First-principles data

crystal	symmetry	system	theory	remark	a$_{iso}$(²⁷Al) [MHz]	b(²⁷Al) = (A$_{∥}$ − A$_{iso}$)/2 [MHz]
wurtzite AlN	#186	($\mathrm{B_{Al}}$–$\mathrm{Zr_{Al}}$) defect complex, charge -1, spin 1, about Cs symmetry, nucleus: Al with 4 N at 1.87 to 1.90 Å, 5.39 Å from the atom with the most spin, mean of 2 alike	PBEsol on HSE06 geometries	sensitive to the k-mesh; the isotropic part lacks core polarization	11.0	0.61